an isolated Ru adatom on Ru(0001) with 0.25 ML of Sb substituted into the surface layer was studied in transition-state theory on RPBE with PBEsol's prefactor (remark: not checked against measurements; functionals disagree on its spin; the added element's arrangement is assumed), where its per-path rate constant for hopping in the lowest-barrier direction at 25 °C equals 290 s⁻¹, its per-path rate constant for hopping in the lowest-barrier direction at 100 °C equals 29000 s⁻¹, its per-path rate constant for hopping in the lowest-barrier direction at 250 °C equals 5.4e+06 s⁻¹ and its per-path rate constant for hopping in the lowest-barrier direction at 400 °C equals 9.9e+07 s⁻¹. Within transition-state theory on r2SCAN+rVV10, one adsorbed Cl atom on an Cu(111) substrate (remark: this method missed its lab check on barriers) is found to have a per-path rate constant for hopping in the lowest-barrier direction at 25 °C of 8.3e+10 s⁻¹.